Y2Hf2N3 (space group C2/m), (010) surface, 6.7 Å film by DFT-HSE06 => density of states within about 0.2 eV of the Fermi level 0.332 states/eV per atom
Co3Ni(10-10) surface (space group #194), 8.5 Å film by DFT-PBEsol => density of states within about 0.2 eV of the Fermi level 0.840 states/eV per atom, spin polarisation near the Fermi level -60.62 %, largest spin moment on one atom 1.854 μB
Ru2Co3, thin film exposing the (100) face, about 11 Å thick ({211} on the underlying cubic axes), with Cu for the outermost Ru by DFT-PBEsol (remark: doubtful) => density of states within about 0.2 eV of the Fermi level 1.394 states/eV per atom, spin polarisation near the Fermi level -19.47 %, largest spin moment on one atom 1.504 μB
MgScS2 (space group #166) by WC => density of states within about 0.2 eV of the Fermi level 0.431 states/eV per atom, mean Fermi velocity 4.533 10⁵ m/s
MgScPt (space group Pnma), (001) surface, 12.4 Å film by r2SCAN+SOC => density of states within about 0.2 eV of the Fermi level 0.611 states/eV per atom
AuPd2InSn2 (space group P-3m1), (10-10) surface, 11.9 Å film by DFT-r2SCAN => density of states within about 0.2 eV of the Fermi level 0.379 states/eV per atom
Ta5W4Mo (space group #123) by rev-vdW-DF2 => density of states within about 0.2 eV of the Fermi level 0.703 states/eV per atom
Fe2NiTe2 (space group Ibam), sheet, 2 layers by r2SCAN+rVV10 => density of states within about 0.2 eV of the Fermi level 0.615 states/eV per atom, spin polarisation near the Fermi level -30.65 %, largest spin moment on one atom 3.118 μB
Sc5CoNi4 (space group P4/mmm), (110) surface, 4.4 Å film by DFT-r2SCAN => density of states within about 0.2 eV of the Fermi level 0.853 states/eV per atom, spin polarisation near the Fermi level -16.91 %, largest spin moment on one atom 0.832 μB
CaAuAl2(001) surface (space group #63), 10.5 Å film by DFT-HSE06 => density of states within about 0.2 eV of the Fermi level 0.389 states/eV per atom
hcp elemental tin(0001) surface, 5.3 Å film by LDA+SOC => density of states within about 0.2 eV of the Fermi level 0.423 states/eV per atom
ZrNi2Si2 (space group #139) by mBEEF => density of states within about 0.2 eV of the Fermi level 0.535 states/eV per atom